Calculated properties

We ran r²SCAN on an O atom (bonded to 2 In and 2 Zn; to 2 In and 1 Zn without the defect; 3.08 Å from the defect) at interstitial H (charge +1; as a hydroxyl; nearest metals Zn at 2.5 Å, In at 2.5 Å, Zn at 2.8 Å, In at 2.8 Å and Zn at 2.8 Å) in non-crystalline In–Ga–Zn oxide with [In]:[Ga]:[Zn] = 1:3:6 (remark: such values missed their lab check; a learned potential made the glass) and found that its nuclear quadrupole coupling constant C_Q of ¹⁷O is -3.56 MHz and its EFG asymmetry parameter η is 0.53.
We ran r²SCAN on interstitial H at the metastable form of the coincidence interface of Si-terminated NiSi2(111) with N-terminated TiN(111) (solute coverage 1 atom per 0.88 nm², 7:12 coincidence cell, 10.9° rotation, TiN strained -2.8% and -2.8%) (remark: not checked against measurements; an idealized interface, with no sites tried inside the TiN; the clean interface may be only metastable; the conductor would break within itself first; the fracture surfaces are metastable) and found that its free-surface segregation energy (interstitial, bulk NiSi$_{2}$ reference, solute on the TiN fracture face, negative = binding) is -3.21 eV.